Relaxed structures from a DFT study of Ar on W's site at the 1/2⟨111⟩ edge dislocation in W (Im-3m)

They can include metastable forms and reference structures, such as a clean host or a free molecule. Learned potentials proposed many of the starting structures, and made any amorphous part.

The defect in the dipole's cell (ArW608), relaxed in PBEsol with the first 431 atoms held:
609
Lattice="39.8148 0 0 0.4843 31.2347 -2.5757 0 0 7.7272" pbc="T T T"
W 19.298 15.622 -1.289
W 0.711 15.689 -1.291
W 3.355 15.82 -1.294
W 16.659 15.759 -1.286
W 6.01 15.929 -1.294
W 14.012 15.882 -1.284
W 8.679 15.984 -1.291
W 11.351 15.967 -1.287
W 0.592 20.234 -1.29
W 3.272 20.339 -1.292
W 16.762 20.297 -1.286
W 5.967 20.417 -1.292
W 11.377 20.444 -1.288
W 14.076 20.389 -1.286
W 8.672 20.455 -1.29
W 0.388 24.712 -1.285
W 3.152 24.807 -1.289
W 16.925 24.777 -1.291
W 5.909 24.88 -1.291
W 8.663 24.918 -1.29
W 11.415 24.911 -1.289
W 14.168 24.861 -1.289
W 40.011 29.091 -1.287
W 3.028 29.21 -1.289
W 17.08 29.177 -1.29
W 5.849 29.31 -1.29
W 14.257 29.289 -1.29
W 8.653 29.368 -1.291
W 11.45 29.361 -1.29
W 5.374 9.097 -0.057
W 7.901 9.272 -0.063
W 0.574 0.068 -0.001
W 17.627 0.074 -0.002
W 3.426 0.197 -0.001
W 14.772 0.211 -0.003
W 6.273 0.311 -0.003
W 11.928 0.324 0
W 9.102 0.365 -0.002
W 26.237 4.12 -0.001
W 29.012 4.095 0
W 31.789 4.123 0.001
W 23.455 4.192 0
W 34.573 4.195 0
W 20.657 4.295 0.002
W 37.372 4.295 -0.003
W 0.37 4.408 -0.006
W 17.84 4.415 0.005
W 3.21 4.536 -0.01
W 14.991 4.553 0.006
W 6.105 4.687 -0.01
W 12.079 4.715 -0.001
W 9.093 4.819 0
W 23.569 8.638 -0.002
W 26.292 8.576 -0.002
W 29.019 8.553 -0.001
W 31.748 8.574 0.001
W 34.474 8.634 0.002
W 20.855 8.729 0.001
W 37.193 8.722 -0.002
W 18.154 8.838 0.008
W 39.901 8.827 -0.008
W 2.76 8.949 -0.023
W 15.489 8.968 0.026
W 10.375 9.293 0.041
W 29.024 13.022 -0.001
W 31.713 13.048 0.002
W 23.664 13.137 -0.005
W 26.338 13.055 -0.004
W 34.39 13.124 0.003
W 37.052 13.234 0.002
W 21.007 13.252 -0.003
W 18.364 13.384 -0.001
W 39.701 13.363 0
W 2.523 13.502 -0.004
W 15.731 13.528 0.002
W 5.157 13.643 -0.005
W 7.801 13.742 -0.004
W 13.098 13.666 0.002
W 10.452 13.753 0
W 18.472 17.949 0.001
W 39.592 17.923 -0.003
W 2.43 18.047 -0.005
W 5.097 18.148 -0.005
W 15.82 18.071 0.002
W 7.779 18.21 -0.003
W 10.468 18.217 0
W 13.151 18.166 0.002
W 39.41 22.452 0.003
W 2.308 22.552 -0.002
W 5.031 22.632 -0.004
W 15.933 22.578 -0.001
W 7.758 22.681 -0.003
W 10.486 22.687 -0.001
W 13.212 22.651 0
W 39.164 26.873 0.003
W 2.158 26.983 0
W 16.072 27.02 -0.002
W 4.952 27.076 -0.002
W 7.733 27.134 -0.003
W 10.508 27.145 -0.002
W 13.285 27.104 -0.001
W 38.972 31.217 -0.001
W 12.895 9.13 0.063
W 7.845 6.914 1.249
W 36.509 2.071 1.286
W 19.623 2.152 1.289
W 39.346 2.193 1.285
W 2.385 2.325 1.284
W 16.77 2.29 1.288
W 13.895 2.44 1.286
W 5.261 2.468 1.286
W 8.141 2.579 1.282
W 11.014 2.568 1.288
W 28.098 6.325 1.287
W 30.85 6.332 1.288
W 22.591 6.436 1.289
W 25.346 6.362 1.287
W 33.605 6.383 1.288
W 19.829 6.534 1.292
W 36.365 6.465 1.286
W 17.058 6.646 1.3
W 39.13 6.564 1.281
W 2.091 6.674 1.271
W 4.908 6.789 1.259
W 14.248 6.765 1.31
W 11.331 6.902 1.325
W 25.418 10.831 1.284
W 28.12 10.79 1.286
W 30.826 10.796 1.288
W 33.528 10.847 1.29
W 22.728 10.913 1.284
W 36.219 10.936 1.29
W 20.054 11.022 1.287
W 38.894 11.047 1.287
W 17.401 11.149 1.293
W 1.731 11.175 1.279
W 4.355 11.326 1.27
W 14.775 11.3 1.302
W 6.958 11.479 1.267
W 9.565 11.543 1.288
W 12.173 11.461 1.306
W 36.124 15.464 1.291
W 20.178 15.576 1.285
W 38.766 15.598 1.287
W 1.592 15.734 1.284
W 17.539 15.714 1.289
W 14.896 15.844 1.292
W 4.239 15.86 1.281
W 12.24 15.945 1.29
W 6.899 15.955 1.283
W 9.57 15.986 1.287
W 1.483 20.271 1.284
W 17.653 20.261 1.288
W 4.169 20.369 1.283
W 6.868 20.435 1.285
W 12.278 20.431 1.289
W 14.973 20.361 1.29
W 9.574 20.457 1.287
W 1.309 24.746 1.289
W 4.072 24.835 1.286
W 15.086 24.836 1.286
W 6.828 24.898 1.285
W 9.58 24.921 1.286
W 12.332 24.899 1.287
W 1.141 29.131 1.288
W 18.025 29.135 1.285
W 3.97 29.246 1.286
W 6.786 29.336 1.285
W 12.383 29.343 1.285
W 15.196 29.255 1.286
W 9.586 29.374 1.285
W 3.644 8.994 2.544
W 6.228 9.16 2.504
W 8.746 9.3 2.54
W 18.579 0.028 2.575
W 1.525 0.112 2.575
W 4.377 0.238 2.574
W 15.724 0.166 2.573
W 7.218 0.338 2.571
W 12.874 0.291 2.574
W 10.042 0.362 2.574
W 27.163 4.106 2.575
W 29.937 4.099 2.576
W 32.716 4.143 2.576
W 24.384 4.164 2.575
W 35.505 4.226 2.575
W 21.591 4.258 2.577
W 38.308 4.331 2.572
W 1.313 4.449 2.568
W 18.781 4.373 2.579
W 15.946 4.505 2.583
W 4.167 4.583 2.566
W 7.089 4.737 2.574
W 13.058 4.661 2.581
W 10.076 4.81 2.566
W 24.476 8.614 2.573
W 27.2 8.563 2.574
W 29.928 8.555 2.576
W 32.656 8.59 2.577
W 21.758 8.696 2.575
W 35.381 8.661 2.577
W 19.052 8.8 2.581
W 38.098 8.755 2.572
W 0.982 8.865 2.564
W 16.375 8.921 2.593
W 13.754 9.07 2.625
W 11.222 9.255 2.642
W 27.232 13.038 2.573
W 29.921 13.024 2.576
W 24.554 13.105 2.571
W 32.607 13.068 2.578
W 21.891 13.211 2.572
W 35.28 13.158 2.579
W 19.244 13.339 2.574
W 37.936 13.276 2.577
W 0.766 13.408 2.574
W 16.608 13.479 2.577
W 3.401 13.55 2.571
W 13.976 13.623 2.578
W 6.037 13.683 2.571
W 11.336 13.732 2.577
W 8.685 13.758 2.573
W 37.831 17.834 2.575
W 19.353 17.905 2.576
W 0.66 17.966 2.572
W 16.705 18.033 2.577
W 3.317 18.084 2.57
W 14.043 18.138 2.578
W 5.99 18.174 2.571
W 8.675 18.219 2.573
W 11.364 18.205 2.576
W 0.498 22.487 2.577
W 16.838 22.548 2.574
W 3.215 22.581 2.572
W 14.12 22.63 2.576
W 5.939 22.653 2.572
W 8.667 22.688 2.573
W 11.395 22.68 2.575
W 40.102 26.911 2.577
W 3.09 27.016 2.574
W 17.005 26.986 2.572
W 5.88 27.1 2.573
W 8.658 27.144 2.573
W 11.433 27.137 2.574
W 14.212 27.08 2.574
W 37.07 31.13 2.574
W 20.015 31.216 2.575
W 3.022 6.712 3.841
W 5.87 6.835 3.829
W 5.223 11.382 3.842
W 7.826 11.514 3.846
W 34.625 1.996 3.863
W 20.57 2.109 3.864
W 37.454 2.111 3.861
W 0.48 2.236 3.86
W 17.724 2.243 3.864
W 3.342 2.372 3.86
W 14.856 2.39 3.862
W 6.223 2.512 3.862
W 11.973 2.532 3.86
W 9.099 2.584 3.859
W 26.263 6.345 3.862
W 29.015 6.322 3.863
W 31.768 6.345 3.864
W 23.51 6.408 3.863
W 34.524 6.407 3.863
W 20.75 6.499 3.866
W 37.286 6.497 3.86
W 0.238 6.599 3.854
W 17.984 6.607 3.872
W 15.193 6.724 3.884
W 8.96 6.919 3.85
W 12.319 6.864 3.899
W 26.318 10.813 3.861
W 29.022 10.786 3.862
W 31.728 10.808 3.864
W 23.624 10.882 3.859
W 34.427 10.874 3.866
W 20.943 10.983 3.861
W 37.113 10.971 3.865
W 18.283 11.105 3.866
W 39.78 11.088 3.86
W 2.609 11.222 3.852
W 15.648 11.246 3.874
W 13.041 11.413 3.883
W 10.437 11.53 3.874
W 21.058 15.53 3.86
W 37.005 15.508 3.865
W 39.646 15.643 3.862
W 18.419 15.668 3.863
W 2.473 15.778 3.858
W 15.778 15.802 3.867
W 5.124 15.897 3.857
W 13.127 15.916 3.867
W 7.788 15.974 3.86
W 10.46 15.981 3.864
W 39.518 20.195 3.863
W 2.377 20.306 3.859
W 15.868 20.331 3.865
W 5.068 20.395 3.859
W 7.77 20.447 3.861
W 13.178 20.412 3.865
W 10.476 20.453 3.863
W 2.231 24.778 3.863
W 16.005 24.808 3.861
W 4.99 24.859 3.861
W 7.746 24.911 3.861
W 10.498 24.919 3.862
W 13.25 24.882 3.862
W 39.063 29.049 3.864
W 2.086 29.171 3.863
W 16.137 29.217 3.861
W 4.91 29.28 3.861
W 13.319 29.319 3.861
W 7.72 29.356 3.861
W 10.518 29.371 3.861
W 16.676 0.12 5.149
W 5.325 0.277 5.149
W 13.822 0.253 5.149
W 8.161 0.356 5.148
W 36.438 4.259 5.149
W 39.246 4.369 5.146
W 2.259 4.491 5.142
W 5.133 4.634 5.141
W 11.078 4.768 5.137
W 25.384 8.593 5.149
W 39.001 8.79 5.146
W 1.873 8.905 5.135
W 4.513 9.043 5.108
W 7.064 9.223 5.073
W 28.128 13.027 5.149
W 25.445 13.078 5.147
W 22.777 13.173 5.147
W 20.125 13.295 5.148
W 1.645 13.455 5.149
W 4.278 13.598 5.146
W 6.918 13.717 5.147
W 38.711 17.879 5.149
W 1.544 18.008 5.147
W 4.206 18.118 5.146
W 6.884 18.195 5.147
W 17.742 22.515 5.148
W 4.122 22.608 5.147
W 6.848 22.669 5.148
W 17.939 26.949 5.147
W 6.806 27.119 5.148
W 9.583 27.148 5.149
W 15.141 27.052 5.149
W 39.438 0.025 5.15
W 2.475 0.155 5.151
W 10.984 0.347 5.151
W 25.311 4.14 5.151
W 28.088 4.098 5.151
W 30.863 4.108 5.152
W 22.524 4.224 5.152
W 33.644 4.167 5.151
W 19.72 4.334 5.154
W 16.896 4.459 5.158
W 14.028 4.606 5.156
W 8.095 4.783 5.159
W 28.11 8.556 5.15
W 30.838 8.562 5.152
W 33.565 8.611 5.153
W 22.663 8.666 5.15
W 36.287 8.69 5.151
W 19.952 8.763 5.154
W 17.263 8.878 5.163
W 14.616 9.017 5.187
W 12.057 9.2 5.225
W 9.556 9.3 5.156
W 30.817 13.033 5.152
W 33.499 13.094 5.154
W 36.167 13.195 5.154
W 38.819 13.319 5.152
W 17.486 13.431 5.151
W 14.854 13.577 5.154
W 12.218 13.703 5.154
W 9.568 13.762 5.15
W 17.589 17.992 5.153
W 14.932 18.106 5.154
W 9.572 18.221 5.15
W 12.259 18.189 5.153
W 1.403 22.52 5.151
W 15.027 22.606 5.151
W 9.577 22.69 5.15
W 12.304 22.668 5.151
W 1.223 26.947 5.152
W 4.022 27.047 5.15
W 12.358 27.123 5.15
W 38.021 31.173 5.15
W 35.567 2.032 6.438
W 21.515 2.067 6.44
W 18.675 2.197 6.44
W 38.399 2.151 6.436
W 1.431 2.28 6.436
W 15.814 2.339 6.439
W 4.301 2.42 6.437
W 12.933 2.49 6.436
W 7.182 2.55 6.436
W 10.057 2.582 6.439
W 27.181 6.332 6.438
W 29.933 6.325 6.439
W 24.428 6.383 6.439
W 32.686 6.362 6.44
W 35.444 6.435 6.438
W 21.671 6.467 6.441
W 38.208 6.53 6.435
W 1.163 6.636 6.426
W 18.907 6.569 6.446
W 3.961 6.749 6.413
W 6.849 6.882 6.393
W 27.219 10.799 6.437
W 29.924 10.788 6.439
W 32.629 10.825 6.441
W 21.835 10.947 6.436
W 24.52 10.855 6.435
W 35.324 10.903 6.442
W 38.005 11.008 6.439
W 0.849 11.131 6.433
W 19.167 11.063 6.44
W 16.523 11.196 6.447
W 3.483 11.273 6.424
W 6.089 11.435 6.417
W 8.694 11.537 6.429
W 35.241 15.422 6.443
W 37.886 15.553 6.44
W 16.128 6.685 6.456
W 13.293 6.811 6.466
W 10.273 6.922 6.451
W 13.906 11.357 6.457
W 11.304 11.501 6.455
W 27.274 19.74 -1.309
W 29.893 19.718 -1.27
W 32.503 19.813 -1.27
W 24.667 19.865 -1.307
W 22.057 20.037 -1.295
W 35.112 19.97 -1.28
W 37.748 20.109 -1.286
W 19.422 20.177 -1.289
Ar 28.564 24.151 -1.291
W 25.227 24.405 -1.319
W 34.674 24.495 -1.265
W 22.45 24.556 -1.304
W 37.45 24.604 -1.279
W 19.677 24.675 -1.295
W 28.553 28.619 -1.287
W 25.654 28.748 -1.299
W 31.45 28.709 -1.273
W 34.324 28.844 -1.281
W 22.775 28.908 -1.293
W 19.917 29.049 -1.291
W 37.177 28.97 -1.284
W 31.892 24.36 -1.245
W 26.374 17.534 -0.001
W 29.024 17.486 -0.001
W 31.675 17.532 0.003
W 34.316 17.646 0.002
W 23.736 17.658 -0.003
W 21.106 17.806 -0.001
W 36.95 17.787 0
W 29.015 21.935 0.01
W 26.478 21.995 -0.031
W 31.518 22.047 0.044
W 23.939 22.211 -0.026
W 34.088 22.197 0.028
W 36.729 22.334 0.01
W 21.312 22.361 -0.01
W 18.636 22.479 -0.003
W 27.474 26.485 0.028
W 30.619 26.483 0.027
W 24.542 26.634 -0.019
W 33.528 26.64 0.019
W 21.688 26.786 -0.009
W 36.362 26.758 0.009
W 18.871 26.913 -0.004
W 27.618 30.875 -0.006
W 30.437 30.88 0.004
W 24.781 30.981 0.003
W 33.279 30.977 0.001
W 21.92 31.125 0
W 36.127 31.095 -0.001
W 25.281 1.919 1.287
W 28.078 1.865 1.288
W 30.873 1.887 1.29
W 22.462 2.025 1.288
W 33.684 1.967 1.289
W 25.469 15.325 1.281
W 28.135 15.263 1.286
W 30.807 15.273 1.29
W 33.471 15.349 1.293
W 22.817 15.437 1.283
W 28.149 19.714 1.28
W 30.759 19.742 1.3
W 25.539 19.818 1.271
W 33.368 19.871 1.303
W 22.931 19.987 1.278
W 35.989 20.018 1.294
W 20.304 20.135 1.285
W 38.631 20.152 1.288
W 26.16 24.363 1.282
W 32.82 24.421 1.313
W 23.367 24.514 1.277
W 35.609 24.53 1.305
W 20.594 24.637 1.276
W 38.368 24.641 1.296
W 17.841 24.745 1.284
W 29.523 28.636 1.303
W 26.636 28.665 1.273
W 32.404 28.753 1.297
W 23.732 28.853 1.28
W 35.278 28.887 1.294
W 20.868 29.005 1.284
W 38.123 29.011 1.29
W 29.98 24.271 1.404
W 27.341 21.977 2.525
W 24.804 22.152 2.546
W 27.256 17.509 2.573
W 29.909 17.491 2.576
W 24.614 17.613 2.574
W 32.557 17.568 2.577
W 35.194 17.695 2.578
W 21.983 17.758 2.573
W 29.835 21.937 2.621
W 32.363 22.097 2.611
W 34.961 22.249 2.594
W 22.196 22.315 2.562
W 19.532 22.442 2.57
W 37.62 22.373 2.583
W 28.549 26.358 2.577
W 31.608 26.541 2.593
W 25.496 26.584 2.565
W 22.629 26.743 2.566
W 34.477 26.68 2.59
W 37.3 26.797 2.583
W 19.807 26.873 2.57
W 25.725 30.945 2.574
W 28.556 30.859 2.576
W 31.384 30.911 2.579
W 34.227 31.014 2.577
W 22.873 31.077 2.575
W 26.41 19.778 3.849
W 23.803 19.93 3.849
W 27.122 24.297 3.763
W 24.298 24.471 3.846
W 26.216 1.894 3.863
W 29.007 1.864 3.865
W 31.807 1.907 3.866
W 23.402 1.987 3.862
W 26.357 15.297 3.859
W 29.027 15.258 3.863
W 31.696 15.293 3.868
W 23.7 15.396 3.857
W 34.356 15.384 3.868
W 29.018 19.707 3.87
W 31.632 19.772 3.88
W 34.239 19.924 3.874
W 21.181 20.087 3.858
W 36.866 20.065 3.867
W 18.537 20.219 3.864
W 30.956 24.325 3.878
W 33.754 24.457 3.881
W 21.516 24.596 3.852
W 36.532 24.568 3.879
W 18.76 24.711 3.857
W 39.288 24.676 3.868
W 30.468 28.638 3.881
W 27.582 28.651 3.852
W 24.698 28.802 3.857
W 33.368 28.796 3.875
W 36.227 28.928 3.869
W 21.819 28.958 3.859
W 18.97 29.093 3.861
W 25.493 17.569 5.147
W 22.858 17.705 5.149
W 28.159 21.949 5.133
W 25.649 22.098 5.112
W 23.071 22.259 5.129
W 20.424 22.403 5.145
W 26.482 26.515 5.132
W 29.622 26.466 5.129
W 23.578 26.697 5.138
W 20.745 26.83 5.145
W 26.675 30.904 5.148
W 28.141 17.493 5.15
W 30.793 17.505 5.151
W 33.437 17.604 5.153
W 36.072 17.74 5.152
W 20.228 17.855 5.151
W 30.692 21.954 5.182
W 33.224 22.152 5.184
W 35.843 22.292 5.165
W 38.516 22.411 5.156
W 32.562 26.584 5.177
W 35.419 26.718 5.165
W 38.236 26.836 5.157
W 29.495 30.862 5.159
W 32.326 30.936 5.15
W 23.825 31.03 5.151
W 35.177 31.056 5.152
W 20.968 31.171 5.151
W 24.344 1.948 6.437
W 27.149 1.874 6.439
W 29.939 1.873 6.441
W 32.746 1.936 6.442
W 27.246 15.276 6.435
W 29.917 15.261 6.441
W 32.585 15.317 6.444
W 24.583 15.357 6.433
W 21.936 15.482 6.435
